DFT results

Within PBEsol on r2SCAN+rVV10 geometries, a ferroelectric o-phase (Pca21) Hf0.5Zr0.5O2 (001) layer between two grounded Mo (110) contacts (8 cation planes thick, ordered alloy, bcc Mo strained to fit the film, abrupt single-domain model, polarization counted from cubic fluorite, with 1/2 F added for each outermost cation at its top interface) (remark: not checked against measurements) is found to have a difference between the polarities in the two interfaces' mean electron barrier (polarized up minus down) of 0.22 eV and an energy difference between the polarities (polarized up minus down) of -0.13 J/m².
Within LDA on r2SCAN+rVV10 geometries, tetragonal (P4mm) KNbO3(001) sandwiched between short-circuited Al(001) electrodes (16 cation planes thick, ending in NbO2 below and KO above, fcc Al strained to fit the film, abrupt single-domain model) (remark: not checked against measurements; an electrode reconstructed; sensitive to the k-mesh; carriers spilled into the film in r2SCAN+rVV10, so barriers and fields reflect a pinned band edge, not the interface) is found to have a difference between the polarities in the two interfaces' mean electron barrier (polarized up minus down) of -0.12 eV.
a shorted capacitor of polar (Pca21) Hf0.5Zr0.5O2 (001) between W(110) electrodes (8 cation planes thick, ordered alloy, bcc W strained to fit the film, abrupt single-domain model, polarization counted from cubic fluorite, with 1/6 O added for each outermost cation at its top interface) was studied in LDA on r2SCAN+rVV10 geometries (remark: not checked against measurements), where its difference between the polarities in the two interfaces' mean electron barrier (polarized up minus down) equals 0.00 eV and its energy difference between the polarities (polarized up minus down) equals -0.08 J/m².
tetragonal (P4mm) BaTiO3(001) sandwiched between RuO2-terminated SrRuO3(001) electrodes under short-circuit conditions (17 cation planes thick, ending in BaO, cubic perovskite SrRuO3 strained to fit the film, abrupt single-domain model, with Sr in place of all the outermost cations at its top interface) was studied in LDA on r2SCAN+rVV10 geometries (remark: not checked against measurements; sensitive to spin; a band edge may be pinned at the Fermi level), where its difference between the polarities in the two interfaces' mean electron barrier (polarized up minus down) equals -0.03 eV.
a shorted capacitor of polar (Pca21) Hf0.5Zr0.5O2 (001) on Ti-ended TiN(111) and under W(110) (8 cation planes thick, ordered alloy, rock-salt TiN and bcc W strained to fit the film, abrupt single-domain model, polarization counted from cubic fluorite) was studied in RPBE on r2SCAN+rVV10 geometries (remark: not checked against measurements), where its difference between the polarities in the two interfaces' mean electron barrier (polarized up minus down) equals 0.53 eV and its energy difference between the polarities (polarized up minus down) equals -0.87 J/m².
Within RPBE on r2SCAN+rVV10 geometries, tetragonal (P4mm) PbTiO3(001) sandwiched between short-circuited Pt(001) electrodes (17 cation planes thick, ending in TiO2, fcc Pt strained to fit the film, abrupt single-domain model, with Nb in place of all the outermost cations at its top interface) (remark: not checked against measurements) is found to have a difference between the polarities in the two interfaces' mean electron barrier (polarized up minus down) of 0.31 eV and an energy difference between the polarities (polarized up minus down) of -0.70 J/m².
a short-circuited Pt(111)/wurtzite Al0.67Sc0.33N(0001)/Pt(111) capacitor (8 cation planes thick, ordered alloy with zigzag chains of the rarer cation, fcc Pt strained to fit the film, abrupt single-domain model, with 1/3 N removed and 1/3 O added for each outermost cation at its top interface) was studied in r2SCAN+rVV10 (remark: not checked against measurements), where its difference between the polarities in the two interfaces' mean electron barrier (polarized up minus down) equals -0.48 eV, its energy difference between the polarities (polarized up minus down) equals 0.00 J/m² and its voltage on the top electrode that makes both polarities equally stable (to first order) equals 0.00 V.
a short-circuited TiN(001)/PbTiO3(001)/TiN(001) heterostructure with PbTiO3 in the tetragonal P4mm phase (16 cation planes thick, ending in TiO2 below and PbO above, rock-salt TiN strained to fit the film, abrupt single-domain model) was studied in TASK on r2SCAN+rVV10 geometries (remark: not checked against measurements; the electrode is strained by up to 8.1%; sensitive to the k-mesh; carriers spilled into the film in r2SCAN+rVV10, so barriers and fields reflect a pinned band edge, not the interface), where its difference between the polarities in the two interfaces' mean electron barrier (polarized up minus down) equals 0.07 eV.
a shorted thin-film capacitor of wurtzite-structured Al0.67Sc0.33N(0001) with Ti-terminated TiN(111) as top and bottom electrodes (8 cation planes thick, ordered alloy with zigzag chains of the rarer cation, rock-salt TiN strained to fit the film, abrupt single-domain model, with 1/3 N removed for each outermost cation at its top interface) was studied in RPBE on r2SCAN+rVV10 geometries (remark: not checked against measurements; the electrode is strained by up to 5.6%), where its difference between the polarities in the two interfaces' mean electron barrier (polarized up minus down) equals -0.48 eV and its energy difference between the polarities (polarized up minus down) equals 0.06 J/m².
Within PBEsol on r2SCAN+rVV10 geometries, tetragonal (P4mm) PbTiO3(001) sandwiched between SrO-terminated SrRuO3(001) electrodes under short-circuit conditions (17 cation planes thick, ending in TiO2, cubic perovskite SrRuO3 strained to fit the film, abrupt single-domain model, with Hf in place of all the outermost cations at its top interface) (remark: not checked against measurements; sensitive to spin; a band edge is near the Fermi level in r2SCAN+rVV10, so carriers may spill into the film; carriers spilled into the film in r2SCAN+rVV10, so barriers and fields reflect a pinned band edge, not the interface) is found to have a difference between the polarities in the two interfaces' mean electron barrier (polarized up minus down) of 0.40 eV.
Within r2SCAN+rVV10, a short-circuited Mo(110)/wurtzite Al0.67Sc0.33N(0001)/Mo(110) capacitor (8 cation planes thick, ordered alloy with zigzag chains of the rarer cation, bcc Mo strained to fit the film, abrupt single-domain model, with 1 N added for each outermost cation at its top interface) (remark: not checked against measurements; an electrode reconstructed) is found to have a difference between the polarities in the two interfaces' mean electron barrier (polarized up minus down) of -0.13 eV, an energy difference between the polarities (polarized up minus down) of -1.93 J/m² and a voltage on the top electrode that makes both polarities equally stable (to first order) of 0.90 V.
Within TASK on r2SCAN+rVV10 geometries, a shorted capacitor of tetragonal (P4mm) BaTiO3 (001) between Ru-ended RuAl(001) electrodes (16 cation planes thick, ending in TiO2 below and BaO above, CsCl-type RuAl strained to fit the film, abrupt single-domain model) (remark: not checked against measurements; the electrode is strained by up to 5.9%; carriers spilled into the film in r2SCAN+rVV10, so barriers and fields reflect a pinned band edge, not the interface) is found to have a difference between the polarities in the two interfaces' mean electron barrier (polarized up minus down) of 0.35 eV.
a short-circuited Al(111)/wurtzite Al0.67Sc0.33N(0001)/Al(111) capacitor (8 cation planes thick, ordered alloy with zigzag chains of the rarer cation, fcc Al strained to fit the film, abrupt single-domain model, with 1 N added for each outermost cation at its top interface) was studied in r2SCAN+rVV10 (remark: not checked against measurements; an electrode reconstructed; a band edge is near the Fermi level in r2SCAN+rVV10, so carriers may spill into the film), where its difference between the polarities in the two interfaces' mean electron barrier (polarized up minus down) equals -0.90 eV.
Within PBEsol on r2SCAN+rVV10 geometries, a ferroelectric o-phase (Pca21) Hf0.5Zr0.5O2 (001) layer between two grounded Ti-terminated TiN (111) contacts (8 cation planes thick, ordered alloy, rock-salt TiN strained to fit the film, abrupt single-domain model, polarization counted from cubic fluorite, with 1/6 O removed for each outermost cation at its top interface) (remark: not checked against measurements; a band edge is near the Fermi level in r2SCAN+rVV10, so carriers may spill into the film) is found to have a difference between the polarities in the two interfaces' mean electron barrier (polarized up minus down) of -0.07 eV.
a shorted capacitor of wurtzite Al0.67Sc0.33N (0001) on Pt(111) and under Ti-ended TiN(111) (8 cation planes thick, ordered alloy with zigzag chains of the rarer cation, fcc Pt and rock-salt TiN strained to fit the film, abrupt single-domain model) was studied in TASK on r2SCAN+rVV10 geometries (remark: not checked against measurements; the top electrode is strained by up to 5.6%), where its difference between the polarities in the two interfaces' mean electron barrier (polarized up minus down) equals 0.40 eV.
Within TASK on r2SCAN+rVV10 geometries, a ferroelectric o-phase (Pca21) Hf0.5Zr0.5O2 (111) layer between two grounded Ru (0001) contacts (6 cation planes thick, ordered alloy, hcp Ru strained to fit the film, abrupt single-domain model, polarization counted from cubic fluorite, with 1/2 F added for each outermost cation at its top interface) (remark: not checked against measurements) is found to have a difference between the polarities in the two interfaces' mean electron barrier (polarized up minus down) of 0.17 eV.